H migration in the +1 charge state along the Si⁰-Si²⁺-O path at the Si(001)/SiO2 interface (model B, entry 20, Si-Si bond length 2.36 Å, Si-O-Si bond angle 142°) by PET-MAD (a learned potential) -> formation energy relative to the atom in crystalline Si and a host with the same charge -0.412 eV, energy change in the hop 0.322 eV, migration barrier 1.65 eV
boron diffusion along the Si²⁺–O–Si⁴⁺ bridge (across site 27, ∠Si–O–Si = 161°) in Si(001)/SiO2 interface model A with a net charge of +1 by HSE06 hybrid DFT -> formation energy relative to the atom in crystalline Si and a host with the same charge 1.31 eV, migration barrier 2.02 eV
oxygen diffusion via Si⁰–Si²⁺–O in Si(001)/SiO2 interface model B (entry 35, d(Si–Si) = 2.42 Å, ∠Si–O–Si = 145°) for charge q = +1 by r2SCAN (CP2K, relaxed) -> formation energy relative to the atom in crystalline Si and a host with the same charge -1.54 eV, migration barrier 6.23 eV
As making the Si(0)-Si(+3)-O diffusion jump at the (111)-oriented Si/SiO2 boundary strained by -7.8% (total charge -1, structural model A, entry no. 13: 2.34 Å Si-Si bond, 133° Si-O-Si angle) by PET-MAD (a learned potential) -> formation energy relative to the atom in crystalline Si and a host with the same charge 2.73 eV, energy change in the hop 2.67 eV
Li jump via O-Si⁴⁺-O (Si(001)/SiO2 interface, model B, around site 30, ∠Si-O-Si 153°/157°, ε = +1.0%, q = +1) by HSE06 hybrid DFT -> formation energy relative to the atom in crystalline Si and a host with the same charge -2.54 eV, energy change in the hop -0.174 eV, migration barrier 0.336 eV
O hopping along C(for Si²⁺)-Si³⁺-O at a Si(001)/SiO2 interface, model B (entry 16: Si-Si 2.32 Å, Si-O-Si 138°) at +2.0% strain with charge +1 by PET-MAD (a learned potential) -> formation energy relative to the atom in crystalline Si and a host with the same charge -0.881 eV, energy change in the hop 5.46 eV